First-principles data

HSE06 on r²SCAN geometries predicts that an In atom (bonded to 5 O; to 4 O without the defect; 2.72 Å from the defect) at interstitial H (charge -1; as a hydroxyl; nearest metals Zn at 2.4 Å, In at 2.7 Å, Ga at 3.0 Å, Zn at 3.4 Å and Zn at 4.0 Å) in amorphous InGaZnO4 of low density (4.75 g/cm³) (remark: such values missed their lab check, which had only other elements; a learned potential made the glass; metals trap two of the electrons, and in HSE06 such forms are almost never as stable as charge +1; includes a lasting rearrangement of the glass) has a C_Q (e²qQ/h) of ¹¹⁵In of -170 MHz.

LAK on r²SCAN geometries gives an In atom (bonded to 5 O; 2.85 Å from the defect) at an O vacancy (charge +2; the missing O was bonded to 4 In; nearest metals In at 2.2 Å, In at 2.5 Å, In at 2.9 Å, In at 3.0 Å and In at 3.6 Å) in amorphous In2O3 (remark: such values missed their lab check, which had only other elements; a learned potential made the glass) a C_Q (e²qQ/h) of ¹¹⁵In of 295 MHz.